DFT (PBEsol) predicts that a neutral Mg-on-Ge antisite in Mg2GeSiO6 in R3 (40-atom cell) has a net spin moment of the cell of 1.999 μB and a largest spin moment on one atom of 0.159 μB.
vdW-DF-C09 predicts that nitrogen incorporated on the oxygen sublattice (next to 1 Hf and 1 Ti) in HfGeTi2O8 in P3, #143 (12.5% N doping) has a net spin moment of the cell of 1 μB and a largest spin moment on one atom of 0.718 μB.
DFT (PBEsol) gives a neutral sodium-on-niobium antisite (site 2 of 2) in NaLiNb2O6 in R3, #146 (40-site supercell) a net spin moment of the cell of 3.999 μB and a largest spin moment on one atom of 0.603 μB.
DFT (LDA) predicts that tin incorporated on the arsenic sublattice (site 1 of 3) in Al5PAs3Sb in R3m, #160 (on 1 of 12 sublattice sites) (remark: doubtful) has a net spin moment of the cell of 0.096 μB and a largest spin moment on one atom of 0.030 μB.
PBEsol+U predicts that bismuth incorporated on the germanium sublattice in ilmenite-type MnGeO3 in R-3, #148 (on 1 of 8 sublattice sites) has a net spin moment of the cell of 1 μB and a largest spin moment on one atom of 4.599 μB.
r2SCAN+rVV10 gives a neutral magnesium monovacancy in MgCdSSe in P3m1, #156 (36-site supercell) (remark: doubtful) a net spin moment of the cell of 0.251 μB and a largest spin moment on one atom of 0.045 μB.
DFT (PBE) gives vanadium incorporated on the zirconium sublattice (8-fold site) in Zr3GeO8 in I-42m, #121 (on 1 of 6 sublattice sites) a net spin moment of the cell of 1 μB and a largest spin moment on one atom of 1.024 μB.
WC gives a neutral Mo interstitial in MoWS4 in P-6m2 (under -1% of biaxial strain in the (0001) plane, 24-atom cell) (remark: doubtful) a net spin moment of the cell of 0.327 μB and a largest spin moment on one atom of 0.126 μB.
DFT (PBEsol) predicts that silver incorporated on the magnesium sublattice in MgPbO3 in R3c, #161 (25% Ag doping) has a net spin moment of the cell of 1.048 μB and a largest spin moment on one atom of 0.432 μB.
DFT (r2SCAN) predicts that Sb substituting for Co in CoCr2O4 in I41/amd (1 in 4) has a net spin moment of the cell of 16 μB and a largest spin moment on one atom of 2.951 μB.
PBEsol+U predicts that a neutral silicon monovacancy in TiSiO4 in F-43m, #216 (24-site supercell) has a net spin moment of the cell of 4 μB and a largest spin moment on one atom of 0.848 μB.
DFT (PBEsol) predicts that a neutral silicon monovacancy in B20 CoSi (32-site supercell) (remark: doubtful: the moment doesn't fit the electron count, so bands are partly filled on this k-mesh) has a net spin moment of the cell of 3.432 μB and a largest spin moment on one atom of 0.341 μB.